crystal	space group	case	functional	remark	result
trigonal La₂O₂Se	P3̄m1	vanadium on the lanthanum site, growth conditions most conducive to defect formation	r2SCAN with HSE06 band edges	-	E_form at the VBM (q = +2) -1.35 eV; E_form at the VBM (q = +1) -0.13 eV; E_form at the VBM (q = 0) 1.60 eV
monoclinic ordered La₂Sn₀.₅Si₀.₅	P2₁/m	-	DFT (r2SCAN)	-	main component V_zz of the EFG tensor at Sn 5.01 ×10²¹ V/m²; EFG asymmetry (Sn) 0.78; main component V_zz of the EFG tensor at Si 1.95 ×10²¹ V/m²; EFG asymmetry (Si) 0.76
brownmillerite Ba₂In₂O₅	-	point defect Baᵢ, growth conditions most conducive to defect formation	r2SCAN with HSE06 band edges	further charges may be stable	E_form at the VBM (q = +2) -1.07 eV; E_form at the VBM (q = +1) 1.04 eV; E_form at the VBM (q = 0) 3.21 eV
tetragonal V₄Cr₃Rh	P4/mmm	-	r2SCAN with spin–orbit coupling	-	orbital magnetic moment of rhodium with spins along c 0.019 Bohr magnetons; m_L(Rh) with spins along the a direction 0.020 Bohr magnetons
monoclinic NaMnSi₂O₆	C2/c	-	r2SCAN with spin–orbit coupling	-	Mn orbital moment for magnetization along [0.25 0 1] -0.025 Bohr magnetons; μ_orb of Mn (spins ∥ [3 0 1̄]) -0.004 Bohr magnetons
rhombohedral Sc₄RuIr₂Sn	R3̄m	-	DFT (r2SCAN)	-	main component V_zz of the EFG tensor at Ir -1.81 ×10²¹ V/m²; EFG asymmetry (Ir) 0.00
monoclinic Na₂CeBiS₄	P2/m	-	r2SCAN shifted to the HSE06 gap	-	threshold energy for direct absorption of 1 per micrometer 2.90 eV; theoretical blueshift of the absorption onset from the bandgap 0.32 eV; threshold energy for direct absorption of 10 per micrometer 4.92 eV; direct optical absorption coefficient α at λ = 589 nm 0.00 per μm; limiting efficiency of a 0.5-micrometre-thick solar cell based on the direct absorption spectrum 4.0 %
cubic ordered Ba₀.₇₅Sr₀.₂₅Au	Im3̄m	197Au Mössbauer spectrum	DFT (r2SCAN)	-	Au Mössbauer ΔE_Q -0.91 mm/s; main component V_zz of the EFG tensor at Au -8.56 ×10²¹ V/m²; EFG asymmetry (Au) 0.00